DFT results

cubic Ba2CaUO6 (Fm-3m, No. 225) was studied in optB86b-vdW (remark: doubtful), where its reciprocal of the direction-averaged inverse hole effective mass equals 1.787 m_0.